First-principles data

L10 NiCu [P4/mmm]
functional: r²SCAN
formation energy: 0.08 eV atom⁻¹

trigonal GaGeCN [P3m1, No. 156]
functional: r²SCAN
formation energy: -0.12 eV atom⁻¹

monoclinic PbSn2GeTe4 [Pm, No. 6]
functional: r2SCAN+rVV10
formation energy: -0.24 eV atom⁻¹

monoclinic Sr2TmTaO6 [P21/c, No. 14]
functional: r²SCAN
formation energy: -3.52 eV atom⁻¹

triclinic gallium vanadate [P-1, No. 2]
functional: r2SCAN+U
formation energy: -2.23 eV atom⁻¹

cubic La2MgBi [Fm-3m, No. 225]
functional: r²SCAN
formation energy: -0.48 eV atom⁻¹

rhombohedral RbBaTiNbO6 [R3m, No. 160]
functional: r²SCAN
formation energy: -3.04 eV atom⁻¹

monoclinic Ta3O6N [Cm, No. 8]
functional: HSE06
formation energy: -2.66 eV atom⁻¹